Calculated properties

With optB88-vdW//rev-vdW-DF2, we obtain for the reaction Cu(iPr-amd)* → Cu(CH3CH(CH2)NC(CH3)NCH(CH3)CH3)* + H* on Al-terminated θ-CuAl2(001) (iPr-amd: N,N'-diisopropylacetamidinate) (remark: this method puts whole depositions too far uphill) a ΔEr (each adsorbed species calculated separately) of 0.12 eV.